Computed values

monoclinic Cs2AcLaS3O (space group #6) | SCAN+rVV10 | electron band mass: 0.60 m₀
trigonal Ba3SSe2 (space group #164) | r2SCAN | electron band mass: 0.43 m₀
triclinic BeAl2Te3Se (space group #1) | PBEsol | electron band mass: 0.37 m₀
CsRbHCl (space group R3m) | LDA | electron band mass: 0.46 m₀
Cs2SnHgBr6 (space group R-3) | optB88-vdW (remark: doubtful: the gap is so narrow that the bands may be inverted) | electron band mass: 0.20 m₀
tetragonal K2CaCdBi2 (space group #115) | SCAN+rVV10 | electron band mass: 0.06 m₀
trigonal KLiMgTe2 (space group #156) | r2SCAN | electron band mass: 0.23 m₀
BeCuAgSiS4 (space group I-4) | PBEsol+D3 | electron band mass: 0.25 m₀
cubic MnZn3Se4 (space group #215) | LDA | electron band mass: 1.20 m₀
rhombohedral In2Al5As5P2 (space group #160) | r2SCAN | electron band mass: 0.34 m₀
monoclinic ordered Cs0.75Rb1.25S (space group #6) | HLE16 | electron band mass: 0.45 m₀
cubic Rb2NaAlH6 (space group #225) | PBEsol+D3(BJ) | electron band mass: 0.38 m₀
trigonal RbAgTiF6 (space group #149) | r2SCAN+D3(BJ)-ATM (remark: doubtful) | electron band mass: 6.20 m₀
trigonal TiZrPtSe6 (space group #149) | optB88-vdW (remark: doubtful) | electron band mass: 1.27 m₀
trigonal Cs2LiInCl6 (space group #164) | r2SCAN | electron band mass: 0.76 m₀
trigonal LiTlS (space group #156) | r2SCAN (remark: doubtful) | electron band mass: 0.50 m₀